First-principles data

otherwise Cl-covered Si(001)-2×1, band of the Si-Se stretch of SeH bonded to Si (mixed with the motion of the slab's own bonds; one mode per cell) at the reacting site after the step H2Se(g) → SeH* + H* (at the two atoms of one dimer (bare Si and bare Si)), 2.4 nm² cell by rev-vdW-DF2 (remark: the product may have lower forms) => mean length of the stretching bonds 2.303 Å
short-circuited Pt(001)/PbTiO3(001)/Pt(001) capacitor with a tetragonal P4mm film, 17 cation planes thick, ending in TiO2, fcc Pt strained to fit the film, abrupt single-domain model by r2SCAN+rVV10 (remark: not checked against measurements) => out-of-plane electric field in the film (negative if it opposes the polarization) -1.5 MV/cm
gas-phase reaction SbH2(iBu) → SbH2 + iBu by ωB97M-V//PBE0-D3(BJ) => bond dissociation enthalpy at 298 K 226.2 kJ/mol, Gibbs energy of reaction at 298 K and 1 bar 175 kJ/mol, Gibbs energy of reaction at 500 K and 1 bar 139 kJ/mol, Gibbs energy of reaction at 700 K and 1 bar 103 kJ/mol
Cl on O's site in amorphous In-Ga oxide (In:Ga = 1:2), at an O site originally bonded to Ga at 1.79 Å, Ga at 1.83 Å by DD-PBE0 (remark: a learned potential made the glass; not checked against measurements; one site in one model) => reaction energy of filling the O vacancy (negative if favourable) (from ½Cl2, charge 0 when empty and +1 when filled, Fermi level at the conduction band minimum) 0.23 eV, reaction energy of filling the O vacancy (negative if favourable) (from ½Cl2, charge +2 when empty and +1 when filled, Fermi level at the conduction band minimum) -3.10 eV
EtSH adsorbed on hydroxylated monoclinic HfO2(-111), with 2.3 terminal OH and 2.3 bridging OH per nm², adsorbed without dissociation, 0.76/nm² by ωB97M-V//r2SCAN+rVV10 (remark: not checked against measurements) => adsorption energy (negative if bound) -1.10 eV
gas-phase dissociation HfCl3(OCH2CF3)⁺ (rearranged) → HfCl2(OCH2CF3)⁺ (rearranged) + Cl by ωB97M-V//ωB97X-D3(BJ) (remark: not checked against measurements) => dissociation energy at 0 K 1.25 eV
wurtzite Al0.75Sc0.25N containing 4.17 at.% lanthanum relative to total cations, zero external stress, random alloy modelled by one Al34Sc12La2N48 SQS by DFT-PBEsol (remark: not checked against measurements) => lattice constant a 3.257 Å, lattice constant c 5.051 Å
glassy SiO2, one Xe atom, most favorable site in one cell, center to nearest glass atom 3.06 Å before insertion, shortest contact after insertion 3.18 Å for Xe–O by r2SCAN+rVV10 (remark: not checked against measurements; a learned potential made the glass) => solution energy (from the free gas, negative if bound) -0.17 eV, zero-point correction to the solution energy 0.01 eV